DFT results

crystal, case, theory, remark, O K-edge absorption onset at a cross section of 0.25 Mb [eV], intensity-weighted mean energy of the O K-edge absorption (528–548 eV) [eV], energy position of peak 1 of 3 in the O K-edge X-ray absorption near-edge structure [eV], energy position of oxygen K-edge XANES peak 2 of 3 [eV], hν at O K-edge XAS peak 3 of 3 [eV]
non-crystalline InGaZnO4 formed by cooling at 3 kelvin per picosecond, "O atom (neighbours Ga at 1.90 Å (which has 4 O), Ga at 2.03 Å (5 O), In at 2.11 Å (4 O)), defect-free, quenched sample 1, 1 eV broadening, energy scale calibrated to ZnO's measured peak", r²SCAN with half a core hole, such values missed their lab check; a learned potential made the glass, 531.73, 538.65, 534.5, 537.5, 539.4